Computed values

monoclinic HfO₂ (P2₁/c), oxygen divacancy (v_O–v_O), charge -3, spin 1/2, on the O site with 4 Hf at a mean 2.20 Å and the O site with 4 Hf at a mean 2.20 Å, about Ci symmetry, nucleus: Hf with 6 O at 2.07 to 2.28 Å, with the most spin, mean of 2 alike / DD-PBE0 on HSE06 geometries (remark: hardly checked against measurements for such a metal; the orbital term is left out, and may be large; the isotropic part lacks core polarization) / isotropic hyperfine coupling constant of ¹⁷⁷Hf -11.2 MHz / dipolar ¹⁷⁷Hf hyperfine coupling constant T (A∥ = a_iso + 2T) -3.65 MHz
an isolated pair of neutral He and Os atoms, lowest electronic state found, relative to the separate atoms / scalar-relativistic Hartree-Fock (remark: not checked against measurements; lacks spin-orbit coupling, which matters here) / interaction potential at an internuclear distance of 1.2 Å 8.140 eV / interaction potential at an internuclear distance of 1.3 Å 5.532 eV / interaction potential at an internuclear distance of 1.4 Å 4.012 eV / interaction potential at an internuclear distance of 1.5 Å 3.148 eV / interaction potential at an internuclear distance of 1.6 Å 2.478 eV / interaction potential at an internuclear distance of 1.8 Å 1.546 eV
V_O defect in amorphous In-Zn oxide, In/Zn = 1/5 / HISS (remark: a learned potential made the glass; not checked against measurements; only 5 of 24 sites gave a value; in r2SCAN it would probably ionise first at most sites; a larger cell would probably lower r2SCAN's barrier at most sites) / σ(Em,min) over sites, single vacancy hop, q = 0 0.70 eV
amorphous SiO2 with 1.4 free OH per nm², etch step (*O)3SiF + HCl(g) → (*O)2SiClF + *OH (HCl breaking the Si-O back bond), at the Si that starts bonded to F at 1.58, O at 1.63, O at 1.63 and O at 1.65 Å, whose 1.65 Å bond breaks, 1.45 nm² cell / r²SCAN+rVV10 (remark: not checked against measurements; one patch of a glass that a learned potential made; one site of one small amorphous model; other bonds change too; the surface is metastable, as it has a lower form) / reaction energy from separated reactants to product -1.30 eV
wurtzite AlN alloyed with Sc at 50% of the cation sites, (0001) film, biaxial strain ε = +1%, one Al₂₄Sc₂₄N₄₈ quasirandom cell, lowest-lying unconstrained +P to −P path found, 48 f.u. / r²SCAN+rVV10 (remark: not checked against measurements) / energy barrier to polarisation reversal, ΔEb 25.6 meV per formula unit
polar orthorhombic (Pca21) ZrO2 with Y on 12.5% of the cation sites and compensating vacancies on 3.12% of the O sites, with the dopants filling adjacent cation planes in turn, normal to the polar phase's a axis, stress-free, Zr28Y4O62 cell / r²SCAN+rVV10 (remark: not checked against measurements; the polar phase is strongly distorted) / calculated energy gap (counting any defect levels) 4.24 eV
amorphous In-Ga-Zn oxide (In:Ga:Zn = 2:2:1), O atom (bonded to 4 In at 2.05 to 2.33 Å), defect-free, quenched sample 6 / LAK on r²SCAN geometries (remark: such values missed their lab check; a learned potential made the glass) / ¹⁷O quadrupolar coupling constant C_Q 2.10 MHz
InGaZnO₄ (P2/m), missing zinc atom (v_Zn), Ga and Zn ordered in rows, charge +1, spin 1/2, about C1 symmetry, nucleus: O with 1 O at 1.32 Å and 1 In at 2.37 Å, part of the defect and with the most spin / r²SCAN on HSE06 geometries (remark: the state is in doubt; in a test radical the isotropic part was over 25% off the all-electron value) / isotropic part of the ¹⁷O hyperfine tensor -82.4 MHz / anisotropic ¹⁷O hyperfine coupling constant b (A∥ = a + 2b) -92.8 MHz
Ge (Fd3̄m), tensile axis ∥ [221], all other σij = 0 / DFT (r2SCAN) / true stress at 15% elongation 13.4 GPa / true stress at 17.5% elongation 14.1 GPa / true stress at 20% elongation 14.4 GPa / true stress at 22.5% elongation 14.4 GPa / true stress at 25% elongation 14.2 GPa / true stress at 27.5% elongation 10.5 GPa
gas-phase dissociative ionization e⁻ + APTES → CH3CH2OSi(OCH2CH3)CH2CH2CH2NH2⁺ (rearranged) + OEt + 2 e⁻, parent molecule: (3-aminopropyl)triethoxysilane / PBE0-D3(BJ)//ωB97X-D3(BJ) (remark: not checked against measurements; a structure keeps a stray imaginary mode) / thermochemical threshold Eth(0 K) 8.56 eV
W(110), with half a layer of O in threefold hollows (2×1), band of the symmetric W-O stretch of O bonded to three W (8 modes per cell), 1.1 nm² cell / DFT (PBEsol) (remark: not checked against measurements) / infrared intensity per cell for polarization perpendicular to the surface 33 km/mol
gaseous NbOBr2, name: dibromooxoniobium / ωB97M-V//ωB97X-D3(BJ) / cation relaxation energy (E_relaxed − E_neutral geometry) -0.38 eV / energy change of the anion on relaxation from the neutral geometry -0.28 eV